Computed values

* Si<sub>4</sub>O<sub>5</sub>N<sub>2</sub> on (001) silicon, Si atom (bonded to 1 H at 1.48 Å, 1 N at 1.71 Å and 2 Si at 2.32 to 2.33 Å; bonded to the added H; 1.3 Å into the Si from the interface) at interstitial H (charge +1; 0.1 Å into the Si from the interface) in a stack: HSE06 (remark: one small model of the interface; includes a wider rearrangement of the stack; atoms move off their sites) ground-state IAO charge of Si 0.58 e
* HfO<sub>2</sub>/SiO<sub>2</sub> on s-Si<sub>0.5</sub>Ge<sub>0.5</sub>(001) (pseudomorphic to Si), Si atom (bonded to 1 H at 1.63 Å, 3 Ge at 2.36 to 2.53 Å and 1 Si at 2.37 Å; bonded to the added H; 6.2 Å into the Si0.5Ge0.5 from the Si0.5Ge0.5/SiO2 interface at the channel's upper face) at interstitial H (charge -1; 7.2 Å into the Si0.5Ge0.5 from the Si0.5Ge0.5/SiO2 interface at the channel's upper face) in a stack: HSE06 (remark: one small model of the interface; the alloy is an ordered stand-in) ground-state IAO charge of Si 0.16 e